Computed values

triclinic HgC12N6H8Br2 (space group P-1, no. 2), conduction-band electrons | r2SCAN + spin-orbit coupling (remark: The undoped crystal's own electrons and holes change the coefficient by 10 μV/K or more up to 10¹⁸ per cm³ at 900 K, and the second set's often at heavier doping and lower temperature too. Those values hang on the gap, and on giving electrons and holes the same relaxation time. r2SCAN usually makes a gap too narrow. HSE06 gives these bands a gap of 2.51 eV) | Seebeck coefficient at 900 K (doping 1e+18 per cm³): -612 μV/K | Seebeck coefficient at 900 K (doping 1e+19 per cm³): -524 μV/K | Seebeck coefficient at 900 K (doping 1e+20 per cm³): -326 μV/K | Seebeck coefficient at 900 K (doping 1e+21 per cm³): -119 μV/K
Na(CH4ON2)Cl·H2O (space group C2), electrons | r2SCAN + spin-orbit coupling | Seebeck coefficient at 900 K (doping 1e+18 per cm³): -566 μV/K | Seebeck coefficient at 900 K (doping 1e+19 per cm³): -369 μV/K | Seebeck coefficient at 900 K (doping 1e+20 per cm³): -182 μV/K
Zr3Ni4Bi2Sb2 (space group I-42m), electrons | HSE06 + spin-orbit coupling | Seebeck coefficient at 900 K (doping 1e+18 per cm³): -114 μV/K | Seebeck coefficient at 900 K (doping 1e+19 per cm³): -370 μV/K | Seebeck coefficient at 900 K (doping 1e+20 per cm³): -291 μV/K | Seebeck coefficient at 900 K (doping 1e+21 per cm³): -128 μV/K
Ba(OH)2 (space group P21/c), holes | HSE06 + spin-orbit coupling (remark: The holes are so heavy that they may hop rather than move in bands, which the calculation assumes) | Seebeck coefficient at 900 K (doping 1e+18 per cm³): 819 μV/K | Seebeck coefficient at 900 K (doping 1e+19 per cm³): 621 μV/K | Seebeck coefficient at 900 K (doping 1e+20 per cm³): 423 μV/K | Seebeck coefficient at 900 K (doping 1e+21 per cm³): 230 μV/K
stannite CuZn2GaSe4 (space group I-42m), electrons | HSE06 + spin-orbit coupling | Seebeck coefficient at 900 K (doping 1e+18 per cm³): -380 μV/K | Seebeck coefficient at 900 K (doping 1e+19 per cm³): -194 μV/K | Seebeck coefficient at 900 K (doping 1e+20 per cm³): -68 μV/K
monoclinic NaBC6H3F5 (space group P21, no. 4), conduction-band electrons | HSE06 + spin-orbit coupling | Seebeck coefficient at 900 K (doping 1e+18 per cm³): -583 μV/K | Seebeck coefficient at 900 K (doping 1e+19 per cm³): -386 μV/K | Seebeck coefficient at 900 K (doping 1e+20 per cm³): -196 μV/K | Seebeck coefficient at 900 K (doping 1e+21 per cm³): -56 μV/K
rhombohedral NaNbN2 (space group R-3m, no. 166), conduction-band electrons | r2SCAN + spin-orbit coupling (remark: The undoped crystal's own electrons and holes change the coefficient by 10 μV/K or more up to 10¹⁸ per cm³ at 900 K, and the second set's often at heavier doping and lower temperature too. Those values hang on the gap, and on giving electrons and holes the same relaxation time. r2SCAN usually makes a gap too narrow. HSE06 gives these bands a gap of 1.88 eV) | Seebeck coefficient at 900 K (doping 1e+18 per cm³): -716 μV/K | Seebeck coefficient at 900 K (doping 1e+19 per cm³): -531 μV/K | Seebeck coefficient at 900 K (doping 1e+20 per cm³): -337 μV/K | Seebeck coefficient at 900 K (doping 1e+21 per cm³): -171 μV/K
triclinic BaAg2SiSeS3 (space group P1, no. 1), holes in the valence band | r2SCAN + spin-orbit coupling | Seebeck coefficient at 900 K (doping 1e+18 per cm³): 541 μV/K | Seebeck coefficient at 900 K (doping 1e+19 per cm³): 345 μV/K | Seebeck coefficient at 900 K (doping 1e+20 per cm³): 164 μV/K
orthorhombic Ca3Ga4O9 (space group Cmm2, no. 35), conduction-band electrons | r2SCAN + spin-orbit coupling | Seebeck coefficient at 900 K (doping 1e+18 per cm³): -513 μV/K | Seebeck coefficient at 900 K (doping 1e+19 per cm³): -317 μV/K | Seebeck coefficient at 900 K (doping 1e+20 per cm³): -139 μV/K
orthorhombic KC3O3 (space group Fddd, no. 70), conduction-band electrons | HSE06 + spin-orbit coupling | Seebeck coefficient at 900 K (doping 1e+18 per cm³): -796 μV/K | Seebeck coefficient at 900 K (doping 1e+19 per cm³): -598 μV/K | Seebeck coefficient at 900 K (doping 1e+20 per cm³): -400 μV/K | Seebeck coefficient at 900 K (doping 1e+21 per cm³): -202 μV/K
HfZr2Pd4As4 (space group Pm), holes | HSE06 + spin-orbit coupling | Seebeck coefficient at 900 K (doping 1e+18 per cm³): 2 μV/K | Seebeck coefficient at 900 K (doping 1e+19 per cm³): 2 μV/K | Seebeck coefficient at 900 K (doping 1e+20 per cm³): 8 μV/K | Seebeck coefficient at 900 K (doping 1e+21 per cm³): 37 μV/K
alpha-Hf2O(PO4)2 (space group C2/m), electrons | HSE06 + spin-orbit coupling | Seebeck coefficient at 900 K (doping 1e+18 per cm³): -728 μV/K | Seebeck coefficient at 900 K (doping 1e+19 per cm³): -530 μV/K | Seebeck coefficient at 900 K (doping 1e+20 per cm³): -332 μV/K | Seebeck coefficient at 900 K (doping 1e+21 per cm³): -137 μV/K
BaZnP2O7 (space group P-1), electrons | HSE06 + spin-orbit coupling | Seebeck coefficient at 900 K (doping 1e+18 per cm³): -555 μV/K | Seebeck coefficient at 900 K (doping 1e+19 per cm³): -358 μV/K | Seebeck coefficient at 900 K (doping 1e+20 per cm³): -174 μV/K
tetragonal YInWO6 (space group P42nm, no. 102), conduction-band electrons | HSE06 + spin-orbit coupling | Seebeck coefficient at 900 K (doping 1e+18 per cm³): -760 μV/K | Seebeck coefficient at 900 K (doping 1e+19 per cm³): -562 μV/K | Seebeck coefficient at 900 K (doping 1e+20 per cm³): -363 μV/K | Seebeck coefficient at 900 K (doping 1e+21 per cm³): -165 μV/K
Mg4TeSe3 (space group R3m), electrons | r2SCAN + spin-orbit coupling | Seebeck coefficient at 900 K (doping 1e+18 per cm³): -447 μV/K | Seebeck coefficient at 900 K (doping 1e+19 per cm³): -255 μV/K | Seebeck coefficient at 900 K (doping 1e+20 per cm³): -107 μV/K
TlDySe2 (space group R-3m), holes | r2SCAN + spin-orbit coupling | Seebeck coefficient at 900 K (doping 1e+18 per cm³): 488 μV/K | Seebeck coefficient at 900 K (doping 1e+19 per cm³): 293 μV/K | Seebeck coefficient at 900 K (doping 1e+20 per cm³): 127 μV/K
calcite-type nitrate of soda, holes in the valence band | r2SCAN + spin-orbit coupling (remark: The holes are so heavy that they may hop rather than move in bands, which the calculation assumes) | Seebeck coefficient at 900 K (doping 1e+18 per cm³): 918 μV/K | Seebeck coefficient at 900 K (doping 1e+19 per cm³): 720 μV/K | Seebeck coefficient at 900 K (doping 1e+20 per cm³): 521 μV/K | Seebeck coefficient at 900 K (doping 1e+21 per cm³): 321 μV/K
orthorhombic cadmium diphosphide (space group Pna21, no. 33), holes in the valence band | HSE06 + spin-orbit coupling | Seebeck coefficient at 900 K (doping 1e+18 per cm³): 744 μV/K | Seebeck coefficient at 900 K (doping 1e+19 per cm³): 546 μV/K | Seebeck coefficient at 900 K (doping 1e+20 per cm³): 352 μV/K | Seebeck coefficient at 900 K (doping 1e+21 per cm³): 181 μV/K
trigonal Ba3TiSn2O9 (space group P-3m1, no. 164), conduction-band electrons | HSE06 + spin-orbit coupling | Seebeck coefficient at 900 K (doping 1e+18 per cm³): -568 μV/K | Seebeck coefficient at 900 K (doping 1e+19 per cm³): -373 μV/K | Seebeck coefficient at 900 K (doping 1e+20 per cm³): -203 μV/K | Seebeck coefficient at 900 K (doping 1e+21 per cm³): -122 μV/K
hexagonal Te2Se (space group P63mc, no. 186), conduction-band electrons | r2SCAN + spin-orbit coupling (remark: The undoped crystal's own electrons and holes change the coefficient by 10 μV/K or more up to 10¹⁹ per cm³ at 600 K and up to 10²⁰ at 900 K, and the second set's often at heavier doping and lower temperature too. Those values hang on the gap, and on giving electrons and holes the same relaxation time. r2SCAN usually makes a gap too narrow. HSE06 gives these bands a gap of 0.41 eV) | Seebeck coefficient at 900 K (doping 1e+18 per cm³): -42 μV/K | Seebeck coefficient at 900 K (doping 1e+19 per cm³): -110 μV/K | Seebeck coefficient at 900 K (doping 1e+20 per cm³): -190 μV/K | Seebeck coefficient at 900 K (doping 1e+21 per cm³): -74 μV/K
monoclinic Si2Te3S (space group Cm, no. 8), conduction-band electrons | HSE06 + spin-orbit coupling | Seebeck coefficient at 900 K (doping 1e+18 per cm³): -563 μV/K | Seebeck coefficient at 900 K (doping 1e+19 per cm³): -366 μV/K | Seebeck coefficient at 900 K (doping 1e+20 per cm³): -182 μV/K | Seebeck coefficient at 900 K (doping 1e+21 per cm³): -68 μV/K
rhombohedral La3Mg2Sb3O14 (space group R-3m, no. 166), holes in the valence band | r2SCAN + spin-orbit coupling | Seebeck coefficient at 900 K (doping 1e+18 per cm³): 848 μV/K | Seebeck coefficient at 900 K (doping 1e+19 per cm³): 650 μV/K | Seebeck coefficient at 900 K (doping 1e+20 per cm³): 452 μV/K | Seebeck coefficient at 900 K (doping 1e+21 per cm³): 256 μV/K
monoclinic Ba2TiS4 (space group P21/m, no. 11), holes in the valence band | r2SCAN + spin-orbit coupling | Seebeck coefficient at 900 K (doping 1e+18 per cm³): 750 μV/K | Seebeck coefficient at 900 K (doping 1e+19 per cm³): 552 μV/K | Seebeck coefficient at 900 K (doping 1e+20 per cm³): 354 μV/K | Seebeck coefficient at 900 K (doping 1e+21 per cm³): 158 μV/K
monoclinic Nb2PdS6 (space group C2/m, no. 12), conduction-band electrons | r2SCAN + spin-orbit coupling (remark: The undoped crystal's own electrons and holes change the coefficient by 10 μV/K or more up to 10²¹ per cm³ at 300 K, up to 10²¹ at 600 K and up to 10²¹ at 900 K, and the second set's often at heavier doping and lower temperature too. Those values hang on the overlap, and on giving electrons and holes the same relaxation time. r2SCAN can close a real gap. HSE06 gives these bands a gap of 0.01 eV) | Seebeck coefficient at 900 K (doping 1e+18 per cm³): -20 μV/K | Seebeck coefficient at 900 K (doping 1e+19 per cm³): -21 μV/K | Seebeck coefficient at 900 K (doping 1e+20 per cm³): -22 μV/K | Seebeck coefficient at 900 K (doping 1e+21 per cm³): -27 μV/K